DFT results

| Formula | System | Method | Remark | Lattice thermal conductivity at 300 K for a defect concentration of 1 × 10¹⁷ cm⁻³ [W/m·K] | Phononic thermal conductivity at 300 K with 1 × 10¹⁸ defects per cubic centimeter [W/m·K] | Lattice heat conductivity for 1 × 10¹⁹ defects per cubic centimeter at 300 K [W/m·K] | Lattice thermal conductivity κ_L (300 K, 1e20 defects/cm³) [W/m·K] | κ_L at 300 K with 1 × 10²¹ defects/cm³ [W/m·K] |
|---|---|---|---|---|---|---|---|---|
| 4H-silicon carbide | O_{C}, 4H polytype, hexagonal (h) C site, charge +2, no free-carrier scattering, averaged over directions | PBEsol (partly with r2SCAN force constants) + T-matrix and Boltzmann transport | the same calculation in r2SCAN missed its lab check on dopants that give free carriers; the defect's scattering is probably a little low | 425 | 419 | 377 | 244 | 113 |